Computed values

DFT-r2SCAN predicts that Ru2Rh4Pd (R-3m) has a perceptual lightness L* of 92, an a* (CIELAB colour) of -1, a CIE 1976 b* coordinate of 3 and a CIELAB chroma C* of 3.
r2SCAN+rVV10 predicts that C₁₃H₂₁ClO₄ (No. 2) has a volume of 8.5 Å³/atom.
DFT-r2SCAN gives HfCuGaGe (No. 129) a V_zz at the Hf nucleus of 1.29 ×10²¹ V/m², an EFG asymmetry parameter η at the Hf site of 0.00, an unsigned quadrupole coupling constant (QCC) of Hf of 105 MHz, a Hf NQR frequency ν_NQR (highest line) of 22.5 MHz, a V_zz at the Cu nucleus of 0.16 ×10²¹ V/m² and an EFG asymmetry parameter η at the Cu site of 0.00.
DFT-r2SCAN gives RbH₄Cl (No. 59) a calculated E_g^dir of 5.82 eV.
r2SCAN+rVV10 predicts that Cs₂GeSe₂S (No. 12) has an electron band mass of 2.30 m₀.
r2SCAN+rVV10 predicts that La₁₀Sb₃Te₃ (No. 189) has a R(450 nm) of 32 %, a R(550 nm) of 27 %, a R(633 nm) of 43 % and a R(650 nm) of 46 %.
DFT-r2SCAN gives Ca₆Cu₂Sn₇ (No. 12) an absorption cross section per unit volume of a small sphere in water from 400 to 700 nm of 16 μm²/μm³ and an absorption cross section per unit volume of a small sphere in water from 700 to 1350 nm of 7.2 μm²/μm³.
r2SCAN+rVV10 gives Tl₂InGaTe₄ (No. 121) a mean Bader basin volume V_Bader of Tl of 29.1 Å³, a mean Bader basin volume V_Bader of In of 22.1 Å³, a mean Bader basin volume V_Bader of Ga of 17.2 Å³ and a mean Bader basin volume V_Bader of Te of 39.1 Å³.